MoW3Se3Te5 in Cm, I_{Se} defect (site 3 of 3), 1-in-6 replacement by HSE06 -> theoretical gap between the highest occupied and lowest unoccupied levels 0.000 eV
MoWS3Se in Pmn21, two-dimensional crystal, number of layers: 1 by HSE06+D3 -> theoretical min. direct gap 2.293 eV
Mo3MnGa2C2 in P3m1, (11-20) surface, 4.5 Å film by r2SCAN -> density of states within about 0.2 eV of the Fermi energy 0.440 states/eV per atom, near-E_F spin polarization 3.04 %, highest spin moment of any atom 3.490 Bohr magnetons
AgAu6Zr in C2/m, neutral Zr_{Ag} defect, 32 atoms per supercell by HSE06 -> density of states within about 0.4 eV of the Fermi energy 0.341 states/eV per atom
Lu2PbCl2 in R-3m, sheet, 1 layer by r2SCAN+rVV10 -> formation enthalpy -1.5 eV/atom
Sc3SiC in Pm-3m, neutral C_{Si} defect, 35 atoms per supercell by N12 -> density of states within about 0.4 eV of the Fermi energy 0.533 states/eV per atom
TiS2I2 in C2/m, two-dimensional crystal, number of layers: 1 by HSE12s -> E_vac − E_CBM 4.7 eV
Y2AgGe2 in P4/mbm by r2SCAN -> a 7.133 Å, c-axis lattice parameter 4.263 Å